Calculated properties

WMoN2 [P3m1], +3% biaxial strain in the (10-10) plane, other dimensions held by DFT (PBE) → average nearest-neighbor distance ⟨dNN⟩ 2.061 Å, d_min(W–first shell) 2.040 Å, distance from tungsten to the furthest atom in its first coordination sphere 2.113 Å
RbOs2Se6 [Fd-3m, no. 227] by DFT (PBE) → average DOS within approximately ±0.4 eV of the Fermi level 1.007 states/eV per atom
2H-Si0.5Ge0.5 by DFT-LDA → hole conductivity effective mass (directional harmonic mean) 0.173 m0, shear modulus (VRH average) 58.42 GPa, Young's modulus (Voigt–Reuss–Hill average) 142.9 GPa, second-order elastic constant C11 173.9 GPa, second-order elastic constant C12 48.96 GPa
CaSnS2 [R-3m, no. 166], on the lattice of CaPbS2 by DFT (PBE) → calculated minimum vertical band gap 1.298 eV
ordered RbCl0.6Br0.4 [Immm, no. 71], +0.5% biaxial strain in the (001) plane by DFT (PBEsol) → calculated E_gap 4.42 eV
In4SSeTe4 [C2/m, no. 12], at 4 GPa by DFT-LDA → average DOS within approximately ±0.2 eV of the Fermi level 0.386 states/eV per atom
Ga2Al3P2As3 [Cm, no. 8], +3.6% biaxial strain in the (001) plane by DFT (PBE) → distance from phosphorus to the furthest atom in its first coordination sphere 2.450 Å, strain component in the direction normal to (001) -3.071 %
Mg14AlSb [P-6m2, no. 187] by r2SCAN+rVV10 → average DOS within approximately ±0.4 eV of the Fermi level 0.370 states/eV per atom